Calculated properties

HSE predicts that the complex formed by arsenic incorporated on the silicon sublattice and chlorine incorporated on the carbon sublattice in 4H-carborundum [P6_3mc] (4H polytype, charge +1, spin 1/2, on the hexagonal site of C and the hexagonal site of Si, about Cs symmetry, nucleus: C with 4 Si at 1.86 to 1.89 Å, 4.39 Å from the atom with the most spin, mean of 2 alike) has a ¹³C Fermi contact term a of 24.0 MHz, a b(¹³C) (where A∥ = a + 2b) of 1.06 MHz, a Voronoi spin population of the atom of 0.013 electrons, a s-projected spin magnetization within the atom's PAW sphere of 0.004 electrons and a site-projected net spin of p character (PAW sphere) of 0.005 electrons.